{"compound": "vacancy-ordered double perovskite rubidium hexachlorotitanate(111)", "system": "17.7 Å film", "method": "hybrid DFT (HSE06)", "ionization potential [eV]": 7.7}
{"compound": "ordered In0.2Ga0.8Sb(11-20)", "space_group": "R3m, #160", "system": "4.4 Å film", "method": "RPBE", "ionization potential [eV]": 4.6}